Computed values

DFT-PBEsol gives Zn2MgO3 [Cmc21] (+1.5% biaxial strain in the (001) plane) an a-axis length of 3.311 angstrom, a lattice constant b of 17.09 angstrom, a unit cell dimension c of 5.094 angstrom, a mass density of 4.680 g/cm3, an average nearest-neighbour interatomic distance of 1.981 angstrom and a shortest Zn nearest-neighbour distance of 1.981 angstrom.
DFT-PBEsol gives Zn4HgS5 [R3m] an a-axis length of 3.846 angstrom, a unit cell dimension c of 47.70 angstrom, a mass density of 5.074 g/cm3 and an average nearest-neighbour interatomic distance of 2.336 angstrom.
DFT-r2SCAN gives GaIn3Te3Se [Immm] (+2.4% uniaxial strain along [100]) an a-axis length of 6.217 angstrom, a lattice constant b of 6.095 angstrom, a unit cell dimension c of 11.95 angstrom, a mass density of 6.424 g/cm3, an average nearest-neighbour interatomic distance of 2.934 angstrom and a shortest Te nearest-neighbour distance of 2.949 angstrom.
DFT-PBEsol gives CuTlSe2 [I-42d] (-1.5% biaxial strain in the (110) plane) an a-axis length of 5.845 angstrom, a unit cell dimension c of 11.61 angstrom, a mass density of 7.137 g/cm3, an average nearest-neighbour interatomic distance of 2.453 angstrom, a shortest Tl nearest-neighbour distance of 2.693 angstrom and a d_max from Tl to its first coordination shell of 2.703 angstrom. As measured, unstrained CuTlSe2 (chalcopyrite, I-42d) has a density of 7.08 g/cm³. As measured, unstrained CuTlSe2 (chalcopyrite, L.T., I-42d) has a = 5.844, c = 11.65 Å (298 K).